First-principles data

Formula & Space group & Functional & Remark & Calculated band gap [eV] \\
\hline
zinc aluminate spinel & - & DD-r2SCANH with spin-orbit coupling & - & 7.75 \\
Ho$_{3}$ScO$_{6}$ & Ia$\bar{3}$, #206 & HSE06 & 4f levels left out & 5.38 \\